Simulation summary

When Ti3VC3(001) surface (space group Cmcm) (4.3 Å film) is calculated with PBEsol, the specific surface energy is 1.98 J/m2.
We ran r2SCAN on a neutral aluminum antisite on the manganese site (Al_Mn) in MnCoPtAl (space group F-43m) (32-atom cell) and found that its average nearest-neighbor outward relaxation at the defect site is -0.024 angstrom and its greatest distance moved by any host atom is 0.037 angstrom.